Simulation summary

formula	symmetry	system	method	remark	result	measured
GdInMnO4	I4mm	at the lattice parameters of GdCuInO4	DFT (PBEsol)	-	mean NN distance 2.069 angstrom; mean Mn-site bond distance (CN = 4) 1.919 angstrom	-
magnesite (MgCO3)	R-3c	+3% biaxial strain in the (11-20) plane	r2SCAN+rVV10	-	calculated minimum vertical band gap 6.151 eV	-
A15 GeMo3	Pm-3n	at the lattice parameters of Mo3Si	SCAN	-	calculated electronic band gap 0.00 eV	unstrained GeMo3 (A15, Pm-3n): band gap = 0 eV (a metal, no gap)
3R-WS2	R3m	-3.6% biaxial strain in the (0001) plane, other dimensions held	HSE06@PBE	-	calculated electronic band gap 1.33 eV	unstrained WS2 (3R, R3m): optical gap = 2.07 eV
BaO6SrTiZr	Pmm2	-	DFT-LDA	-	K0 163 GPa	-
Al4Ba	I4/mmm	pressurized to 6 GPa	optB86b-vdW	-	calculated electronic band gap 0.00 eV	-
IrO4Ti	Cmmm	-	DFT (PBE)	-	heat of formation -1.84 eV/atom	-
β-nickel monoaluminide	-	-1% isotropic strain within the (001) plane	MACE-MPA-0 (machine-learned potential)	-	strain energy 1.110 meV per atom; average in-plane stress (σxx + σyy)/2 (tensile > 0) -1.428 GPa	-
corundum-type In2O3	R-3c	+2% biaxial strain in the (0001) plane, other dimensions held	PET-OMAD-S (machine-learned potential)	-	strain energy 12.59 meV per atom; average in-plane stress (σxx + σyy)/2 (tensile > 0) 7.495 GPa	-
PbCd5S2Se4	Cm	-1.5% uniaxial strain along [010]	DFT (PBEsol)	-	V/N 28.4 Å³ per atom	-
InSe	-	sheet, -1.6% uniaxial strain in its plane, at right angles to a shortest lattice vector	DFT (r2SCAN)	-	calculated electronic band gap 1.86 eV	-
HgCdSeTe	Amm2	-	DFT (PBE)	-	heat of formation -0.28 eV/atom	-
NbO6Sn2Ti	I4mm	-1.5% isotropic strain within the (001) plane	PET-MAD-S 1.6 (machine-learned potential)	-	V/N 13.4 Å³ per atom	-
Ga2InMn3Ni6	P-3m1	+1.2% isotropic strain within the (0001) plane	DFT (PBEsol)	-	calculated electronic band gap 0.00 eV	-
MgNb3	Pm-3n	-1% isotropic strain within the (001) plane	PET-OMat-S (machine-learned potential)	-	strain energy 1.231 meV per atom; average in-plane stress (σxx + σyy)/2 (tensile > 0) -1.091 GPa	-
HfTiS4	P21/m	-	DFT (PBEsol)	without LO-TO splitting	highest Γ-point phonon frequency 355 cm^-1	-
Be2ClGaN2	P-6m2	-	DFT (PBE)	-	electron band mass 0.67 m_e	-
orthorhombic dinickel germanide	-	-	SCAN	-	N(E) within ~0.4 eV of EF 0.470 states/eV per atom	-
3R-molybdenum disulfide	-	-	GLLB-SC	-	electron band mass 0.67 m_e	MoS2 (P63/mmc): electron mass = 0.85 m_e (approximate, electron-doped surface layer, density of order 1e13 cm-2, ARPES)
Co6MgP4	P-6m2	-	DFT (PBEsol)	-	N(E) within ~0.4 eV of EF 0.572 states/eV per atom	-
InO4ScZn	R3m	-	r2SCAN+rVV10	without LO-TO splitting	highest Γ-point phonon frequency 640 cm^-1	-
manganese ditelluride	Pa-3	-	SevenNet-l3i5 (machine-learned potential)	-	V/N 25.0 Å³ per atom	-
W2TiMoSe8	Pmm2	at 1.5 GPa	rev-vdW-DF2	-	N(E) within ~0.4 eV of EF 0.320 states/eV per atom	-
CdMgO4Zn2	R3m	-0.75% isotropic strain within the (0001) plane	DFT (PBE)	-	relative change in the (0001) interplanar spacing 0.552 %	-